First-principles data

Hf2Ir3Y2 in R-3m, #166 | TM (remark: doubtful: it includes the strain energy of another functional's geometry) | formation energy: -0.80 eV/atom
NbSTe in Cm, #8 | rev-vdW-DF2 (remark: doubtful: the average over energy may be far from the value at the Fermi level itself, and can even change the other way) | density of states within about 0.4 eV of the Fermi level: 0.712 states/eV per atom
Ag2MnSeO6 in R3, spins 120° spiral | HSE06 | largest spin moment on one atom: 2.960 μB | energy relative to the parallel start: 2.314 meV per Mn atom
Ir6TaW in P-6m2, #187, biaxially strained by -2% in the (0001) plane | BEEF-vdW | volume: 14.6 Å³/atom
pre-perovskite O3PbTi, at p = 10 GPa | PBEsol | hole mass (harmonic mean over directions): 0.945 m_e
Al7Ni5 in Pmm2, #25 | r2SCAN | density of states within about 0.4 eV of the Fermi level: 0.448 states/eV per atom
Al2SSeTe in Cm | SevenNet-l3i5 (machine-learned potential) | formation energy: -0.74 eV/atom
Mg2S5TeZn4 in P3, #143 | r2SCAN | mean electron effective mass: 0.20 m_e
Ti4O5 in I4/m, -2% biaxial strain in the (001) plane | HSE12s | calculated band gap: 0.00 eV
Sn3Te4 in R-3m, #166, biaxially strained by -0.75% in the (0001) plane | r2SCAN+rVV10 | strain normal to the (0001) plane: 0.759 %
ZnO2 in Pa-3, +3% uniaxial strain along [110] | PBEsol | reflectance at 589 nm: 14.07 % | refractive index at 589 nm: 2.200 | extinction coefficient at 589 nm: 0.000 | refractive index at 193 nm: 2.146 | extinction coefficient at 193 nm: 0.562
Cu2NiAl3 in P4/mmm, on the lattice of Ru2NiAl3 | PBEsol | density of states within about 0.2 eV of the Fermi level: 0.216 states/eV per atom
N2O in Pnma, #62, at p = 8 GPa | LDA (remark: doubtful) | hole mass (harmonic mean over directions): 3.060 m_e
Ga2S2Te in I41md, #109, -3% (110) biaxial strain, out-of-plane dimension fixed | PBEsol | mean electron effective mass: 0.33 m_e
GeNa2O4Pb in I222, #23 | r2SCAN (remark: doubtful) | mean electron effective mass: 0.74 m_e
CaGaSSb in R3m, #160 | WC | calculated smallest direct gap: 0.620 eV
CSi8Sn in R3m, #160, -2.4% axial strain along [11-20] at fixed cross-section | PET-OMat-S (machine-learned potential) | energy relative to the unstrained cell: 4.804 meV/atom | uniaxial stress, positive in tension: -3.276 GPa
Ag7AuCd2Sb in Cm | MACE-MPA-0 (machine-learned potential) | formation energy: -0.05 eV/atom
Ag6CdGe in P4/mmm, #123 | r2SCAN | density: 9.809 g/cm³ | mean distance to the nearest neighbour: 2.903 Å | lattice constant a: 4.125 Å | lattice constant c: 8.280 Å | mean distance from the Ge site to its 12 nearest neighbours: 2.905 Å
GeMn2Si in P21, #4 | HSE06 (remark: doubtful) | volume: 15.4 Å³/atom
Pt2Se6Zr in C2/m, #12 | r2SCAN+rVV10 | volume: 23.0 Å³/atom
C3H12AlN in R3m, #160, same cell size and shape as C3H12GaN | r2SCAN+D3(BJ) | mean electron effective mass: 1.63 m_e
Mn7Al2O6 in C2/m | HSE06 | volume: 13.5 Å³/atom
AuInPd2 in P4/mmm, #123 | MACE-MPA-0 (machine-learned potential) (remark: without LO-TO splitting) | highest zone-center phonon frequency: 164 cm-1